Simulation summary

When an O atom (bonded to 1 In, 1 Ga and 2 Zn; 3.07 Å from the defect) at an O vacancy holding two H (charge +2; as one H on metal and a hydroxyl; the missing O was bonded to 2 In and 2 Zn; nearest metals Zn at 1.9 Å, In at 2.2 Å, In at 2.5 Å, Zn at 2.6 Å and Ga at 3.3 Å) in non-crystalline In–Ga–Zn oxide with [In]:[Ga]:[Zn] = 1:1:2 is calculated with DFT (r2SCAN) (remark: such values missed their lab check; a learned potential made the glass), the electric quadrupole coupling constant C_Q of the O-17 nucleus is -2.03 MHz and the quadrupolar asymmetry is 0.63. When an O atom (bonded to 2 In and 2 Ga; 3.88 Å from the defect) at two interstitial H from a split H2 (charge 0; as one H on metal and a hydroxyl; the metals nearest to either H are In at 1.9 Å, In at 2.4 Å, Ga at 2.4 Å, In at 2.5 Å and In at 2.9 Å) in amorphous oxide of In and Ga in the atomic ratio 3:1 is calculated with LAK on r2SCAN geometries (remark: such values missed their lab check; a learned potential made the glass), the electric quadrupole coupling constant C_Q of the O-17 nucleus is 2.56 MHz. We ran DFT (r2SCAN) on an O atom (bonded to 2 In and 2 Zn; 3.52 Å from the defect) at an O vacancy (charge +2; the missing O was bonded to 4 Zn; nearest metals Zn at 2.0 Å, Zn at 2.4 Å, Zn at 2.8 Å, Zn at 2.8 Å and Zn at 3.1 Å) in amorphous In-Zn oxide (In:Zn = 1:2) (remark: such values missed their lab check; a learned potential made the glass; includes a lasting rearrangement of the glass) and found that its electric quadrupole coupling constant C_Q of the O-17 nucleus is 1.97 MHz and its quadrupolar asymmetry is 0.86. When an O atom (bonded to 1 In and 2 Ga at 1.83 to 2.11 Å) in non-crystalline In–Ga–Zn oxide with [In]:[Ga]:[Zn] = 3:2:1 (quenched structure 6, no defects) is calculated with DFT (r2SCAN) (remark: such values missed their lab check; a learned potential made the glass), the electric quadrupole coupling constant C_Q of the O-17 nucleus is 4.90 MHz and the quadrupolar asymmetry is 0.42.